Ga6As2Sb3P (Cm) by B3LYP+D3(BJ)-ATM (remark: doubtful: it includes the strain energy of another functional's geometry) => mixing enthalpy with respect to Cmc21 Ga3AsSb2 and Cmc21 Ga3AsP2 30.55 meV atom⁻¹
Ga3AsSbP (Cm) by PBEsol => mixing enthalpy with respect to Cmc21 Ga3AsSb2 and Cmc21 Ga3AsP2 21.91 meV atom⁻¹
Ga6As2SbP3 (Cm) by PBE+D3 (remark: doubtful: it includes the strain energy of another functional's geometry) => mixing enthalpy with respect to Cmc21 Ga3AsSb2 and Cmc21 Ga3AsP2 24.15 meV atom⁻¹